At the a collision-limit estimate on ωB97M(2)//PBE0-D3(BJ) level, the gas-phase reaction SiCp(NMe2)3 → SiCp(NMe2)2 + NMe2 (remark: not checked against measurements) shows a log10 of an upper bound on the high-pressure rate constant in s⁻¹ at 200 °C of -24.3, a log10 of an upper bound on the high-pressure rate constant in s⁻¹ at 300 °C of -16.4 and a log10 of an upper bound on the high-pressure rate constant in s⁻¹ at 400 °C of -10.9.

At the a collision-limit estimate on CCSD(T)//PBE0-D3(BJ) level, the gas-phase reaction LiBr → Li + Br (remark: not checked against measurements) shows a log10 of an upper bound on the high-pressure rate constant in s⁻¹ at 200 °C of -30.1, a log10 of an upper bound on the high-pressure rate constant in s⁻¹ at 300 °C of -22.2 and a log10 of an upper bound on the high-pressure rate constant in s⁻¹ at 400 °C of -16.7.